First-principles data

formula; symmetry; system; method; remark; result
(001) Ba2SnBi2 surface; Immm, #71; film 15.3 angstroms in thickness; mBEEF; -; electronic DOS in a window of about ±0.2 eV centered on the Fermi energy 0.615 states/eV per atom
(110) NiSn6Bi surface; C2/m, #12; film 10.3 angstroms in thickness; r2SCAN; -; electronic DOS in a window of about ±0.2 eV centered on the Fermi energy 0.436 states/eV per atom
Au4Ag3Al; P4/mmm; -; PBEsol; -; electronic DOS in a window of about ±0.2 eV centered on the Fermi energy 0.272 states/eV per atom
Ni4CuSe8; F-43m; (001) surface, 4.9 Å film; vdW-DF3-opt2; -; electronic DOS in a window of about ±0.2 eV centered on the Fermi energy 0.646 states/eV per atom
(001) CrIr2 surface; Cmcm, #63; film 10.6 angstroms in thickness; r2SCAN; -; electronic DOS in a window of about ±0.2 eV centered on the Fermi energy 1.024 states/eV per atom
CaLa2Te3; -; (10-10) film, about 12 Å thick ({211} on the underlying cubic axes), with Lu for the outermost La; MS1; -; electronic DOS in a window of about ±0.2 eV centered on the Fermi energy 0.615 states/eV per atom
Pd2AuBi; -; (110) film, about 9 Å thick, with Ag for the outermost Au; PBEsol; doubtful; electronic DOS in a window of about ±0.2 eV centered on the Fermi energy 0.459 states/eV per atom
(110) Mn2NiAl3 surface; P4/mmm, #123; film 7.8 angstroms in thickness; HISS; -; "electronic DOS in a window of about ±0.2 eV centered on the Fermi energy 0.294 states/eV per atom; spin polarization ratio near the Fermi energy -13.03 %; max. atomic spin moment ms 4.235 Bohr magnetons"
(001) Sc5ZrRu6 surface; Immm, #71; film 6.7 angstroms in thickness; HSE06; -; electronic DOS in a window of about ±0.2 eV centered on the Fermi energy 0.756 states/eV per atom
(110) Ta8Au surface; I4/mmm, #139; film 6.8 angstroms in thickness; PBEsol; -; electronic DOS in a window of about ±0.2 eV centered on the Fermi energy 1.195 states/eV per atom
(100) Ni2AuZn surface; Pmmn, #59; film 10.6 angstroms in thickness; HSE06; -; electronic DOS in a window of about ±0.2 eV centered on the Fermi energy 0.425 states/eV per atom
SrMgPd2; R-3m; (11-20) surface, 9.0 Å film; r2SCAN+rVV10; doubtful; electronic DOS in a window of about ±0.2 eV centered on the Fermi energy 0.368 states/eV per atom
(001) TiTa2W8 surface; C2/m, #12; film 13.7 angstroms in thickness; HSE06; -; electronic DOS in a window of about ±0.2 eV centered on the Fermi energy 0.528 states/eV per atom
(100) Hf4RhPd surface; Cmmm, #65; film 9.2 angstroms in thickness; HSE06; -; electronic DOS in a window of about ±0.2 eV centered on the Fermi energy 0.497 states/eV per atom
Rh5Cu; P4/mmm; (110) surface, 5.7 Å film; PBEsol; -; electronic DOS in a window of about ±0.2 eV centered on the Fermi energy 1.758 states/eV per atom
CuO2Br; R-3m, #166; -; OFR2; -; "electronic DOS in a window of about ±0.2 eV centered on the Fermi energy 0.545 states/eV per atom; ⟨vF⟩ 3.495 10⁵ m/s; spin polarization ratio near the Fermi energy -17.87 %; max. atomic spin moment ms 0.480 Bohr magnetons"
(100) SrMgPtGa2 surface; Imm2, #44; film 4.4 angstroms in thickness; PBEsol; doubtful; electronic DOS in a window of about ±0.2 eV centered on the Fermi energy 0.620 states/eV per atom
(0001) Rh2Cu2Zn3 surface; R-3m, #166; film 12.0 angstroms in thickness; HSE06; -; electronic DOS in a window of about ±0.2 eV centered on the Fermi energy 0.386 states/eV per atom
Ti4CuZn; P4/mmm; (110) surface, 10.3 Å film; optPBE-vdW; -; electronic DOS in a window of about ±0.2 eV centered on the Fermi energy 1.358 states/eV per atom
(110) Sc3TiIr4 surface; P4/mmm, #123; film 6.6 angstroms in thickness; BLYP; doubtful; electronic DOS in a window of about ±0.2 eV centered on the Fermi energy 0.655 states/eV per atom
(11-20) V4W surface; R-3m, #166; film 8.5 angstroms in thickness; LDA; -; electronic DOS in a window of about ±0.2 eV centered on the Fermi energy 1.328 states/eV per atom
(110) Ni4AgAl5 surface; P4/mmm, #123; film 4.1 angstroms in thickness; BEEF-vdW; doubtful; electronic DOS in a window of about ±0.2 eV centered on the Fermi energy 0.568 states/eV per atom
(001) Sc2ZnN surface; Cmcm, #63; film 13.3 angstroms in thickness; GAM; -; electronic DOS in a window of about ±0.2 eV centered on the Fermi energy 0.768 states/eV per atom
MgScCu2; -; (10-10)-cut slab, with a thickness of about 11 Å, orientation given in the ordered crystal's own axes; r2SCAN; -; electronic DOS in a window of about ±0.2 eV centered on the Fermi energy 0.680 states/eV per atom
(100) MnCr2TaO8 surface; Cmmm, #65; film 9.5 angstroms in thickness; r2SCAN; not the ground state; "electronic DOS in a window of about ±0.2 eV centered on the Fermi energy 0.260 states/eV per atom; spin polarization ratio near the Fermi energy 100 %; max. atomic spin moment ms 3.455 Bohr magnetons"
(110) Hf3Fe2Cu surface; P4/mmm, #123; film 10.9 angstroms in thickness; r2SCAN; -; electronic DOS in a window of about ±0.2 eV centered on the Fermi energy 0.680 states/eV per atom
Y6GaAs2; -; (10-10)-cut slab, ≈14-Å-thick layer with the outermost Y substituted by La, indices in the ordered crystal's lattice basis; PBEsol; -; electronic DOS in a window of about ±0.2 eV centered on the Fermi energy 1.387 states/eV per atom
Ti4Fe5Al; P4/mmm, #123; -; HSE12; -; electronic DOS in a window of about ±0.2 eV centered on the Fermi energy 0.197 states/eV per atom
Zr2NbSe6; C2/m, #12; 2D sheet, 2L; BEEF-vdW; -; electronic DOS in a window of about ±0.2 eV centered on the Fermi energy 0.391 states/eV per atom
ditantalum carbide; P-31m, #162; -; PBEsol; -; electronic DOS in a window of about ±0.2 eV centered on the Fermi energy 0.359 states/eV per atom
(100) Hf2Zn surface; I4/mmm, #139; film 6.4 angstroms in thickness; PBEsol; -; electronic DOS in a window of about ±0.2 eV centered on the Fermi energy 1.371 states/eV per atom
(100) Y5InSe4 surface; I4/m, #87; film 9.2 angstroms in thickness; MS-B86bl; -; electronic DOS in a window of about ±0.2 eV centered on the Fermi energy 0.413 states/eV per atom